orthorhombic AgScZrSe4 [Imma] was studied in DFT-PBE, where its average volume per atom equals 25.6 Å^3/atom.